Task: estimate the HSE06 ΔSCF on r2SCAN geometries result for a Ga atom (with a share of the trapped electrons; neighbours O at 1.86, 1.88 and 1.91 Å; nearest metal In at 2.76 Å; 1.31 Å from the defect) at an O vacancy with one H 3.9 Å away (charge -1; as H on metal; the missing O was bonded to 2 Ga and 1 Zn; the metals nearest to the vacant site are Ga at 1.3 Å, Ga at 2.1 Å, In at 2.1 Å, Ga at 3.3 Å and Ga at 3.4 Å) in non-crystalline In–Ga–Zn oxide with [In]:[Ga]:[Zn] = 1:2:1 (remark: not checked against measurements; a learned potential made the glass; metals trap two of the electrons, and in HSE06 such forms are almost never as stable as charge +1; without the cell's charged background, about 0.2 eV higher per unit of positive charge).
Answer: Ga 2p core-level binding energy shift relative to the Ga average in the defect-free film -0.53 eV

Q: What does PBEsol ΔSCF on HSE06 geometries give for a Ga atom (bonded to 1 H at 1.68 Å and 3 N at 1.91 to 1.93 Å; bonded to the added H; 0.9 Å into the GaN from the interface at the Ga face (0001) of GaN) at an N vacancy with added H (charge 0; 0.9 Å into the GaN from the interface at the Ga face (0001) of GaN) in a stack of epitaxial Al0.25Ga0.75N constrained to the in-plane lattice of its GaN(0001) substrate (remark: atoms' shifts narrowly missed their lab check; one small model of the interface; the alloy is an ordered stand-in)?
A: The Ga 2p core-level shift relative to the same atom in the defect-free structure is 0.27 eV, the initial-state contribution to the Ga 2p core-level shift relative to the same atom without the defect is 0.50 eV and the final-state relaxation contribution to the Ga 2p BE shift vs. the same atom with no defect is -0.23 eV.

Task: estimate the LAK ΔSCF on r2SCAN geometries result for a Ga atom (neighbours O at 1.89, 1.93, 1.98, 1.99 and 2.00 Å; nearest metal Ga at 2.86 Å; 2.42 Å from the defect) at interstitial H (charge +1; as a hydroxyl; nearest metals Ga at 2.4 Å, In at 2.8 Å, Ga at 2.8 Å, Ga at 3.0 Å and In at 3.1 Å) in non-crystalline In–Ga–Zn oxide with [In]:[Ga]:[Zn] = 1:4:1 (remark: not checked against measurements; a learned potential made the glass; without the cell's charged background, about 0.2 eV higher per unit of positive charge).
Answer: Ga 2p core-level binding energy shift relative to the Ga average in the defect-free film 0.27 eV

Q: What does r2SCAN ΔSCF give for a Ga atom (with a share of the trapped electrons; neighbours O at 1.89, 1.89 and 1.90 Å; nearest metal Zn at 2.51 Å; 3.22 Å from the defect) at interstitial H (charge -1; as a hydroxyl; nearest metals Zn at 2.5 Å, Ga at 2.5 Å, Zn at 2.5 Å, Ga at 2.6 Å and Ga at 3.0 Å) in amorphous GaZnO_x (Ga/Zn = 1/1) (remark: not checked against measurements; a learned potential made the glass; metals trap two of the electrons; includes a lasting rearrangement of the glass; without the cell's charged background, about 0.2 eV higher per unit of positive charge)?
A: The Ga 2p core-level binding energy shift relative to the Ga average in the defect-free film is -0.96 eV.

Q: What does r2SCAN ΔSCF give for a Ga atom (with a share of the trapped electrons; neighbours O at 1.87, 1.91, 1.96 and 1.99 Å; nearest metal Ga at 2.64 Å; 1.67 Å from the defect) at an O vacancy (charge 0; the missing O was bonded to 3 Ga; nearest metals Ga at 1.7 Å, Ga at 1.7 Å, Ga at 2.1 Å, Ga at 3.1 Å and Ga at 3.2 Å) in a-Ga2O3 (remark: not checked against measurements; a learned potential made the glass)?
A: The Ga 2p core-level binding energy shift relative to the Ga average in the defect-free film is -0.86 eV.

Task: estimate the HSE06 ΔSCF on r2SCAN geometries result for the copper-gallium pair (Cu_i–Ga_Si) in α-quartz SiO2 (charge 0, atom: Ga with 4 O at 1.77 to 1.87 Å, part of the defect) (remark: such values missed their lab check, which had only other elements).
Answer: Ga 2p binding energy minus that of gallium substituting for silicon in charge state -1 1.43 eV

Task: estimate the HSE06 ΔSCF on r2SCAN geometries result for a Ga atom (with a share of the trapped electrons; neighbours O at 1.89, 1.91 and 1.93 Å; nearest metal Ga at 2.58 Å; 1.56 Å from the defect) at an O vacancy holding one H (charge -1; as H on metal; the missing O was bonded to 1 In and 2 Ga; nearest metals Ga at 1.6 Å, Ga at 1.6 Å, In at 2.3 Å, In at 3.4 Å and Ga at 3.6 Å) in amorphous InGaO_x (In/Ga = 1/1) (remark: not checked against measurements; a learned potential made the glass; metals trap two of the electrons, and in HSE06 such forms are almost never as stable as charge +1; without the cell's charged background, about 0.2 eV higher per unit of positive charge).
Answer: Ga 2p core-level binding energy shift relative to the Ga average in the defect-free film -0.26 eV

Task: estimate the LAK ΔSCF on r2SCAN geometries result for a Ga atom (neighbours O at 1.87, 1.89, 1.95 and 2.12 Å; H at 1.73 Å; nearest metal Zn at 2.69 Å; 1.73 Å from the defect) at an O vacancy holding one H (charge +1; as H on metal; the missing O was bonded to 2 Ga and 1 Zn; nearest metals Zn at 1.9 Å, Ga at 2.0 Å, Ga at 2.4 Å, Zn at 3.2 Å and Ga at 3.3 Å) in amorphous Ga-Zn oxide (Ga:Zn = 1:2) (remark: not checked against measurements; a learned potential made the glass; without the cell's charged background, about 0.2 eV higher per unit of positive charge).
Answer: Ga 2p core-level binding energy shift relative to the Ga average in the defect-free film 0.50 eV

Task: estimate the HSE06 ΔSCF on r2SCAN geometries result for the nearest metal to an H on metal at an O vacancy holding one H (charge -1; with two electrons trapped on metals) in amorphous In-Ga-Zn oxide (In:Ga:Zn = 1:1:2) (remark: not checked against measurements; a learned potential made the glass; without the cell's charged background, about 0.2 eV higher per unit of positive charge; most sites may ionize in a larger cell; some sites include a lasting rearrangement of the glass; most sites are probably less stable than at charge +1).
Answer: Ga 2p ⟨ΔE_b⟩ over 10 Ga sites (zero at the mean Ga binding energy of the film without defects) -0.07 eV, minimum Ga 2p core-level binding-energy shift over 10 Ga sites (relative to the Ga mean in the defect-free film) -0.34 eV and Ga 2p binding energy minus its mean over Ga atoms in the defect-free film, highest of 10 sites where the atom in question is Ga 0.40 eV

Task: estimate the HSE06 ΔSCF on r2SCAN geometries result for a Ga atom (neighbours O at 1.84, 1.86 and 1.89 Å; H at 1.58 Å; nearest metal Ga at 2.77 Å; 1.58 Å from the defect) at an O vacancy with one H 2.4 Å away (charge -1; as H on metal; the missing O was bonded to 2 Ga and 1 Zn; the metals nearest to the vacant site are Ga at 1.5 Å, Zn at 1.7 Å, Ga at 2.1 Å, Ga at 2.6 Å and Ga at 2.9 Å) in amorphous Ga-Zn oxide (Ga:Zn = 5:1) (remark: not checked against measurements; a learned potential made the glass; metals trap two of the electrons; without the cell's charged background, about 0.2 eV higher per unit of positive charge).
Answer: Ga 2p core-level binding energy shift relative to the Ga average in the defect-free film -0.58 eV

Q: What does r2SCAN ΔSCF give for a Ga atom (with a share of the trapped electrons; neighbours O at 1.89, 1.91 and 1.97 Å; nearest metal Ga at 2.53 Å; 3.12 Å from the defect) at an O vacancy holding one H (charge -1; as H on metal; the missing O was bonded to 2 Ga and 1 Zn; nearest metals Ga at 1.8 Å, Ga at 1.9 Å, Ga at 3.1 Å, Ga at 3.1 Å and Zn at 3.3 Å) in amorphous GaZnO_x (Ga/Zn = 2/1) (remark: not checked against measurements; a learned potential made the glass; metals trap two of the electrons; without the cell's charged background, about 0.2 eV higher per unit of positive charge)?
A: The Ga 2p core-level binding energy shift relative to the Ga average in the defect-free film is -0.35 eV.

Task: estimate the r2SCAN ΔSCF result for a Ga atom (neighbours O at 1.82, 1.88 and 1.94 Å; H at 1.52 Å; nearest metal Zn at 2.77 Å; 1.52 Å from the defect) at an O vacancy holding one H (charge -1; as H on metal; the missing O was bonded to 1 In, 1 Ga and 1 Zn; nearest metals In at 1.7 Å, Ga at 1.8 Å, Ga at 2.7 Å, Ga at 3.1 Å and In at 3.7 Å) in amorphous In-Ga-Zn oxide (In:Ga:Zn = 3:2:1) (remark: not checked against measurements; a learned potential made the glass; metals trap two of the electrons, and in HSE06 such forms are almost never as stable as charge +1; includes a lasting rearrangement of the glass; without the cell's charged background, about 0.2 eV higher per unit of positive charge).
Answer: Ga 2p core-level binding energy shift relative to the Ga average in the defect-free film 0.05 eV

Task: estimate the r2SCAN ΔSCF result for the lithium-arsenic pair (Li_Ga–As_N) in hexagonal GaN (charge -2, atom: Ga with 3 N at 1.96 Å and 1 As at 2.26 Å, 2.3 Å from the defect) (remark: such values missed their lab check, which had only other elements).
Answer: binding-energy shift of the Ga 2p photoemission peak from its position in the defect-free material -1.03 eV, initial-state term of ΔE_B(Ga 2p) (defective minus perfect crystal) -0.77 eV and final-state contribution to the Ga 2p core-level shift relative to the perfect crystal -0.26 eV

Q: What does HSE06 ΔSCF give for a Ga atom (bonded to 5 O at 1.81 to 2.09 Å; 2.5 Å from the defect's centre; 0.1 Å into the β-Ga2O3 from the interface) at interstitial H (charge +1; 0.1 Å into the amorphous Al2O3 from the interface) in a stack of amorphous Al2O3 on β-Ga2O3(-201) (remark: atoms' shifts narrowly missed their lab check; one small model of the interface; the glass has partly ordered)?
A: The Ga 2p binding-energy shift (ΔE_B) with respect to the average line in the β-Ga2O3 without the defect is 1.04 eV.

Task: estimate the r2SCAN ΔSCF result for the nitrogen-gallium pair (N_i–Ga_Al) in wurtzite AlN [P63mc] (charge -3, atom: Ga with 4 N at 1.93 to 1.97 Å, part of the defect) (remark: such values missed their lab check, which had only other elements).
Answer: Ga 2p binding energy minus that of gallium substituting for aluminum in charge state 0 -1.48 eV, initial-state contribution to the Ga 2p core-level shift relative to substitutional Ga on the Al site in charge state 0 -1.44 eV and Ga 2p XPS shift due to final-state effects (referenced to gallium substituting for aluminum in the 0 charge state) -0.04 eV

Q: What does r2SCAN ΔSCF on HSE06 geometries give for a Ga atom (bonded to 5 O at 1.85 to 2.20 Å; 3.3 Å from the defect's centre; 4.1 Å into the amorphous InGaZnO4 from the interface) at interstitial H (charge +1; 6.8 Å into the amorphous InGaZnO4 from the interface) in a stack of non-crystalline HfO2 layer over a non-crystalline InGaZnO4 underlayer (remark: atoms' shifts narrowly missed their lab check; one small model of the interface)?
A: The ΔE_B(Ga 2p) referenced to the average line position inside the a-InGaZnO4 layer without the defect is 0.58 eV.